Computed values

PET-OMat-S (machine-learned potential) predicts that a neutral silver monovacancy in BaSrAg2Sb2 (P-3m1, #164) (24-atom cell, from the pure elements) has a formation enthalpy of 0.41 eV.
r2SCAN+D3(BJ) predicts that a neutral barium monovacancy (12-fold site) in Ba3Al2Sn3 (P21/m, #11) (32-atom cell, from the pure elements) (remark: doubtful: it includes the strain energy of another functional's geometry) has a formation enthalpy of 2.64 eV.
PET-OMat-S (machine-learned potential) predicts that a neutral tin monovacancy in CsRbSn2O3 (R-3m, #166) (28-atom cell, from the pure elements) has a formation enthalpy of 3.46 eV.
PBEsol+D3 gives a neutral aluminum monovacancy (site 4 of 5) in GaAl5P2As4 (P3m1, #156) (48-atom cell, from the pure elements) (remark: doubtful: it includes the strain energy of another functional's geometry) a formation enthalpy of 4.66 eV.
LDA gives a neutral magnesium monovacancy (site 2 of 3) in SrMg6In6 (C2/m, #12) (26-atom cell, from the pure elements) (remark: doubtful: it includes the strain energy of another functional's geometry) a formation enthalpy of 0.90 eV.
HSE predicts that neutral oxygen in an interstitial position in CsCl-type CaPd (32-atom cell, Ca-rich) (remark: doubtful: it includes the strain energy of another functional's geometry) has a formation enthalpy of -3.53 eV.
SevenNet-0 (machine-learned potential) gives a neutral oxygen monovacancy (next to 5 Ca and 1 Zn) in Ca3ZnO4 (Cmmm, #65) (32-atom cell, from the pure elements) a formation enthalpy of 6.04 eV.
GGA-PBEsol gives a neutral Na vacancy in K2NaFeF6 (Fm-3m) (40-atom cell, from the pure elements) a formation enthalpy of 4.46 eV.
optB88-vdW predicts that a neutral Se vacancy in TaSnS2Se2 (P-3m1) (24-atom cell, from the pure elements) (remark: doubtful: it includes the strain energy of another functional's geometry) has a formation enthalpy of 2.71 eV.
GGA-PBEsol gives a neutral gallium monovacancy (site 1 of 3) in Sr2ZnGa4Al3 (P-4m2, #115) (30-atom cell, from the pure elements) a formation enthalpy of 1.17 eV.
r²SCAN predicts that a neutral phosphorus-on-arsenic antisite in AlB2PAs2 (Imm2, #44) (30-atom cell, from the pure elements) has a formation enthalpy of -0.41 eV.
GGA-PBEsol predicts that a neutral vanadium-on-aluminum antisite (14-fold site) in V2Al3 (C2/m, #12) (30-atom cell, V-rich) has a formation enthalpy of 0.29 eV.
GGA-PBEsol gives a neutral Li vacancy (site 1 of 2) in Li2AgInCl6 (R3) (30-atom cell, from the pure elements) a formation enthalpy of 3.87 eV.
GGA-PBEsol predicts that a neutral Mn vacancy in TaVMn (Imma) (36-atom cell, from the pure elements) has a formation enthalpy of 3.02 eV.
WC predicts that a neutral gallium monovacancy (next to 8 Ga, 2 Sr and 2 Zn) in SrZn3Ga9 (P-1, #2) (26-atom cell, from the pure elements) (remark: doubtful: it includes the strain energy of another functional's geometry) has a formation enthalpy of 0.30 eV.
r²SCAN predicts that a neutral niobium monovacancy (next to 8 Nb) in Nb5W (Cmmm, #65) (24-atom cell, W-rich) has a formation enthalpy of 2.93 eV.
r²SCAN gives a neutral gold-on-tin antisite (8-fold site) in Ca3Au8Sn3 (P-1, #2) (28-atom cell, from the pure elements) a formation enthalpy of 0.19 eV.
r²SCAN predicts that a neutral zirconium-on-germanium antisite (next to 6 Hf) in HfZrCGe (P-6m2, #187) (32-atom cell, from the pure elements) has a formation enthalpy of 2.44 eV.
HSE gives a neutral platinum monovacancy in CaPtP (P-3m1, #164) (54-atom cell, from the pure elements) (remark: doubtful: it includes the strain energy of another functional's geometry) a formation enthalpy of 1.89 eV.
vdW-DF2 gives neutral oxygen in an interstitial position in La2PdCu3As4 (P-4m2, #115) (30-atom cell, from the pure elements) (remark: doubtful: it includes the strain energy of another functional's geometry) a formation enthalpy of -1.95 eV.
SevenNet-0 (machine-learned potential) predicts that a neutral indium-on-gallium antisite (site 1 of 4) in InGa4NAs4 (Cm, #8) (30-atom cell, from the pure elements) has a formation enthalpy of 0.46 eV.
GGA-PBEsol predicts that the neutral oxygen self-interstitial in Sr2ScNbO6 (C2/m, #12) (30-atom cell, from the pure elements) has a formation enthalpy of 0.92 eV.
PET-MAD-S 1.6 (machine-learned potential) gives the neutral rhodium self-interstitial in Y3IrRhPtZn3 (P3, #143) (27-atom cell, from the pure elements) a formation enthalpy of 1.69 eV.
r²SCAN gives a neutral Cu vacancy in TbCuSi (P63/mmc) (24-atom cell, from the pure elements) (remark: doubtful: it includes the strain energy of another functional's geometry) a formation enthalpy of 1.25 eV.